We ran HSE06 on W replacing C (WC) in 3C-SiC (F-43m) and found that its zero-phonon line for hole capture in charge state +1 is 1.35 eV, its relaxation energy for hole capture in charge state +1 is 0.36 eV, its mean phonon energy E_ph for capture of a hole by the +1 charge state is 68 meV, its lower limit on the Huang–Rhys factor for hole capture by a center of charge +1 is 5.2, its classical hole capture barrier (q = +1) is 0.69 eV and its emission peak energy for radiative hole capture in charge state +1 is 0.99 eV.